Simulation summary

trigonal GeSiC (P3m1), under an applied pressure of 3 GPa
functional: r2SCAN+rVV10
average DOS within approximately ±0.2 eV of the Fermi level: 0.174 states/eV per atom